DFT results

At the DD-r²SCAN level, the (Li_Ga–Zn_Ga) defect complex in alpha-gallium nitride (net spin 2 μB at charge -1 and 1 μB at charge -2) (remark: the pair isn't bound at some charges; such values missed their lab check) shows a vertical luminescence energy for conduction-band electron capture, initial defect charge -1 of 1.58 eV and a vertical optical transition energy for hole ionization at q = -1 of 2.11 eV.

According to HSE06 ΔSCF, a Si atom (bonded to 3 N at 1.76 to 1.78 Å; 1.8 Å from the defect's centre; 6.5 Å into the amorphous Si3N4 from the interface) at an N vacancy (charge -3; 6.2 Å into the amorphous Si3N4 from the interface) in a stack of layer of SiO2 on top of Si3N4 (remark: atoms' shifts narrowly missed their lab check; one small model of the interface; not converged with the cell's size; the frozen core made Si's shifts 12% too large in test molecules) has a Si 2p CLS vs. the same atom with the defect absent of -3.15 eV.